Crystal	Case	Theory	Remark	(+1/0) charge transition level above the a-Si₃N₄ VBM [eV]	(0/-1) charge transition level above the a-Si₃N₄ VBM [eV]
O on N's site near the interface of SiO2 on Si3N4	0.5 Å into the amorphous Si3N4 from interface 2, at a site bonded to 3 Si	HISS	one site in one model; the same calculation in HSE06 missed its lab check	2.68	3.30